Computed values

formula	symmetry	case	functional	remark	nearest-neighbor K-Se distance (charge state +1) [Å]	nearest-neighbor K-Se distance (charge state -1) [Å]
monoclinic As2Se3	P21/c	interstitial K	HSE06	this charge state isn't settled	2.94	2.87